Simulation summary

[SCAN] Ti4CoAl7 (Imm2), -1.5% isotropic strain within the (001) plane: density of electronic states g(E) within roughly 0.4 eV on either side of the Fermi level = 0.551 states/eV per atom
[PBE+U] Mg2Cd3Co3O8 (Pm) (remark: not the ground state): density of electronic states g(E) within roughly 0.4 eV on either side of the Fermi level = 0.050 states/eV per atom, spin polarisation in the vicinity of the Fermi level = -23.68 %, highest spin moment of any atom = 2.580 μ_B
[PBEsol] NaFeMnO4 (Imma), +0.75% [001] uniaxial strain: density of electronic states g(E) within roughly 0.4 eV on either side of the Fermi level = 0.345 states/eV per atom, spin polarisation in the vicinity of the Fermi level = -10.16 %, highest spin moment of any atom = 3.827 μ_B
[PBEsol] MnS2 (Pnma): density of electronic states g(E) within roughly 0.4 eV on either side of the Fermi level = 0.479 states/eV per atom, highest spin moment of any atom = 2.184 μ_B [observed: MnS2 (pyrite, Pa-3): ordered moment 5 μB (for Mn)]
[PBEsol] ZrMoN2 (C2/m), under biaxial strain of +1.6% in the (001) plane, other dimensions fixed (remark: doubtful: the average over energy may be far from the value at the Fermi level itself, and can even change the other way): density of electronic states g(E) within roughly 0.4 eV on either side of the Fermi level = 0.395 states/eV per atom
[PBEsol] Ti7IrSi8 (Pm), +0.5% isotropic strain within the (001) plane: density of electronic states g(E) within roughly 0.4 eV on either side of the Fermi level = 0.493 states/eV per atom, strain-induced change in total energy = 0.532 meV atom⁻¹, mean in-plane stress (negative in compression) = 1.356 GPa
[r²SCAN+rVV10] Zr3Ti3C2N4 (Cm): density of electronic states g(E) within roughly 0.4 eV on either side of the Fermi level = 0.331 states/eV per atom
[PBE] MnFe2Si (R-3m) (remark: doubtful): density of electronic states g(E) within roughly 0.4 eV on either side of the Fermi level = 0.737 states/eV per atom, highest spin moment of any atom = 2.552 μ_B